Calculated properties

* oxygen vacancy (V_O) in amorphous indium yttrium oxide with In:Y = 5:1, site-averaged, EF at the CBM, relative to ½O2: HSE06 (relaxed in HSE06) (remark: a learned potential made the glass; not checked against measurements) E_form, charge state +2 2.90 eV
* clean InP(110), reaction CBr4(g) → CBr3* + Br* (dissociative adsorption; CBr3 goes to the P atom and Br to the In atom) at two top atoms that face each other across a trough (bare In and bare P), 1.47 nm² cell: transition-state theory on r²SCAN+rVV10 (remark: this method missed its lab check on barriers) log10 of the gas-surface reaction rate in s⁻¹ per free site at a reactant gas pressure of 1 Torr and 400 °C 3.5, log10 of the gas-surface reaction rate in s⁻¹ per free site at a reactant gas pressure of 1 Torr and 550 °C 3.3, log10 of the gas-surface reaction rate in s⁻¹ per free site at a reactant gas pressure of 1 Torr and 700 °C 3.3, common logarithm of the rate constant in s⁻¹ for the adsorbed reactant to cross the barrier at 400 °C 9.9, common logarithm of the rate constant in s⁻¹ for the adsorbed reactant to cross the barrier at 550 °C 10.6, common logarithm of the rate constant in s⁻¹ for the adsorbed reactant to cross the barrier at 700 °C 11.1
* hydroxyl-covered monoclinic HfO2(-111) with OH densities of 2.3 nm⁻² (terminal) and 2.3 nm⁻² (bridging), C atom (in C7H9Ru; bonded to H, 2 C and Ru; one of 4 alike) of the adsorbed product of the step O-H* + Ru(EtCp)(dmpd) → O-Ru(EtCp)* + Hdmpd (dmpd = 2,4-dimethylpentadienyl), 0.76 nm⁻² coverage: r²SCAN ΔSCF on r²SCAN+rVV10 geometries (remark: not checked against measurements; the product may have lower forms) core-level C 1s binding-energy shift (relative to C bonded to H, 2 C and Ru in gaseous Ru(EtCp)(dmpd), C-C 1.43 Å, C-Ru 2.22 Å) 0.10 eV, initial-state part of the C 1s shift (relative to C bonded to H, 2 C and Ru in gaseous Ru(EtCp)(dmpd), C-C 1.43 Å, C-Ru 2.22 Å) 0.91 eV, final-state (screening) part of the C 1s shift (relative to C bonded to H, 2 C and Ru in gaseous Ru(EtCp)(dmpd), C-C 1.43 Å, C-Ru 2.22 Å) -0.81 eV
* HfO2/SiO2 gate stack on Si(001), Si atom (bonded to 3 O at 1.61 to 1.62 Å and 1 Si at 2.35 Å; bonded to the added O; 0.1 Å into the Si from the Si/SiO2 interface at the channel's upper face) at interstitial O (charge 0; 1.4 Å into the amorphous SiO2 from the Si/SiO2 interface at the channel's upper face) in a stack: HSE06 ΔSCF (remark: atoms' shifts narrowly missed their lab check; one small model of the interface; atoms move off their sites; the frozen core made Si's shifts 12% too large in test molecules) Si 2p core-level shift relative to the mean binding energy inside defect-free Si 2.44 eV
* the reaction CH3CCH3* → CH3CCH2* + H* on Ni/Si-terminated NiSi(010) (axes b < a < c): rev-vdW-DF2 (remark: not checked against measurements) reaction energy with each species adsorbed separately 0.05 eV
* clean ZrN(100), etch step CH3F(g) → CH3 (on 1 Zr) + F (on 1 Zr) (CH3F breaking its C-F bond), 1.36 nm² surface cell: RPBE//r²SCAN+rVV10 (remark: not checked against measurements) energy barrier from the adsorbed state 0.41 eV, energy of the transition state relative to the isolated reactants 0.43 eV, Eb,rev 3.11 eV
* cubic Y2O3 in Ia-3, (Hf_{Y} + Si_{Y}) complex, net charge -2, two Y sites with Y–O bond lengths of 2.25–2.33 Å (×6) and 2.28 Å (×6) respectively: DFT (r2SCAN) Bader effective charge of an individual Y atom at a distance of 4.4 Å from the defect center 2.12 e, Bader effective charge of an individual O atom at a distance of 4.5 Å from the defect center -1.45 e, Bader effective charge of an individual O atom at a distance of 4.8 Å from the defect center -1.46 e, Bader effective charge of an individual O atom at a distance of 5.1 Å from the defect center -1.46 e
* α-cristobalite SiO2(101) with 2.4 OSiMe3 and 2.4 OH per nm², gain peak (mostly the O-H stretch of weakly hydrogen-bonded OH bonded to Si) in the infrared difference spectrum (after less before, reacting groups only, field normal to the surface, 20 cm-1 line width) of the step O-H* + HfCl4 → O-HfCl3* + HCl, 1.6 nm² cell: r²SCAN+rVV10 (remark: not checked against measurements; one of several forms of this termination; the product may have lower forms) increase in IIR per cell, reported as one line of the same peak amplitude 12 km/mol